Simulation summary

Formula, Space group, Functional, Bulk modulus [GPa]
TiTaVCo3Ge2Bi, "Cm, No. 8", r2SCAN, 171
LaCuZn, Pnma, r2SCAN, 60
Co2Pd, "I4/mmm, No. 139", r2SCAN, 189
TiO(NO3)2, "C2/c, No. 15", r2SCAN+U+rVV10, 11
BaMn3Co8Si3P2, "P4/mmm, No. 123", r2SCAN, 132
CsRa3TaO6, R-3c, r2SCAN, 55
TlTaF8, "P-1, No. 2", r2SCAN, 11
Pt5AgP, "P4/mmm, No. 123", r2SCAN, 222
Li5Cd2GaGe2O10, "P2_1, No. 4", r2SCAN, 86
MnGa14SiAs16, "Cm, No. 8", r2SCAN, 71
MnAlSi, "P4/nmm, No. 129", r2SCAN, 135
BaPtO3, "Pnma, No. 62", r2SCAN, 79
Re3MnIr4, Pmm2, r2SCAN, 344
La4Ga2O, "I4/mmm, No. 139", r2SCAN, 59
Cs2NiPt3Ge4, "P1, No. 1", r2SCAN, 39
KIrS2, "P-3m1, No. 164", r2SCAN, 79
Li3Co2Fe3O8, "Im-3m, No. 229", r2SCAN+U, 147
RhAs, Pnma, r2SCAN+rVV10, 179
GaZr2O4(AsO4), "I-4, No. 82", r2SCAN, 219
NaO2, "Pnma, No. 62", r2SCAN, 35
BaMg2GaAlN4, I-4, r2SCAN, 132
NaZr2N3, "P-3m1, No. 164", r2SCAN, 140
CsNdSe2, "R-3m, No. 166", r2SCAN+rVV10, 38
Ba4Ni21Ga11, "Pmm2, No. 25", r2SCAN, 72
Tc9Al8Ge10, Pmm2, r2SCAN, 188
V3Ni9Cu3Zn, "P2_1/m, No. 11", r2SCAN, 211
ScMnCu4, "F-43m, No. 216", LDA, 146
Fe2Co3Al, "P-3m1, No. 164", r2SCAN, 207
NiAu31Tl15GeAs4P28, "Pm, No. 6", r2SCAN, 77
Li2Cr2O7, "P-3, No. 147", r2SCAN+rVV10, 67
NaHg2InS4, I-42m, r2SCAN+rVV10, 49
MgB2N2, "R-3m, No. 166", r2SCAN, 260